Hg0.125Zn0.8125Mg0.0625Te/AlSb on GaSb(110) by HSE06 + spin-orbit coupling (remark: this method failed a lab check: barrier for electrons) -> conduction band offset (AlSb relative to Hg₀.₁₂₅Zn₀.₈₁₂₅Mg₀.₀₆₂₅Te) 0.146 eV
interface of Al₀.₂₅Ga₀.₇₅As₀.₅Sb₀.₅ with Al₀.₈₁₂₅Ga₀.₁₈₇₅As₀.₅₆₂₅Sb₀.₄₃₇₅ on a (001) InP substrate by HSE06 + spin-orbit coupling -> conduction band offset (Al₀.₈₁₂₅Ga₀.₁₈₇₅As₀.₅₆₂₅Sb₀.₄₃₇₅ relative to Al₀.₂₅Ga₀.₇₅As₀.₅Sb₀.₅) 0.179 eV, valence band offset (Al₀.₂₅Ga₀.₇₅As₀.₅Sb₀.₅ relative to Al₀.₈₁₂₅Ga₀.₁₈₇₅As₀.₅₆₂₅Sb₀.₄₃₇₅) 0.310 eV, calculated energy gap of Al₀.₂₅Ga₀.₇₅As₀.₅Sb₀.₅ 1.06 eV, calculated energy gap of Al₀.₈₁₂₅Ga₀.₁₈₇₅As₀.₅₆₂₅Sb₀.₄₃₇₅ 1.55 eV